Simulation summary

r2SCAN+U predicts that CuLa$_{2}$MnO$_{8}$Sr$_{2}$ in C2/m has a formation energy per atom of -2.84 eV atom⁻¹.
r2SCAN gives MgHfZn11 in C2/m a real permittivity ε′ at 633 nm of 5.0 and an imaginary part of the dielectric function at 633 nm of 38.
r2SCAN gives Sc6AsSe5 in C2/m (remark: metallic, and in good metals electrons carry most of the heat) a B/G of 1.77, a longitudinal elastic wave velocity (v$_{l}$) of 5.44 km/s, a shear-wave speed c$_{s}$ of 3.09 km/s, a Debye sound velocity v$_{D}$ of 3.43 km/s, a T$_{D}$ of 374 K and a glass limit of κ$_{lat}$ of 0.86 W m-1 K-1.
r2SCAN gives Sc2CrGa3 in P63/mmc a real permittivity ε′ at 633 nm of 1.2 and an imaginary part of the dielectric function at 633 nm of 21.
r2SCAN gives FrAm2F8 in C2/m an Am 6d orbital occupancy per atom of 1.0, a band center ε_6d − E$_{F}$ of occupied Am states of -4.89 eV, an Am 5f orbital occupancy per atom of 5.8, a band center ε_5f − E$_{F}$ of occupied Am states of -1.21 eV, a F 2p orbital occupancy per atom of 5.5 and a band center ε_2p − E$_{F}$ of occupied F states of -3.96 eV.
r2SCAN gives La$_{2}$MgNi$_{16}$ in R3m an incompressibility of 150 GPa.
r2SCAN gives Bi2AlSc6 in P-62m a Curie temperature T$_{C}$ of 484 K, a T$_{MFA}$ of 725 K, a Weiss temperature θ$_{W}$ of 705 K and an energy width of the spin-wave spectrum of 794 meV.
r2SCAN predicts that Rh3Pr2Ge in R-3m has a Ge 4p orbital occupancy per atom of 2.8 and a band center ε_4p − E$_{F}$ of occupied Ge states of -3.55 eV.